Computed values

* monoclinic SrCaN(110) surface [P2/m, monoclinic], 12.6-Å-thick slab: AM05 (remark: doubtful: it includes the strain energy of another functional's geometry) surface energy per unit area 0.72 J/m2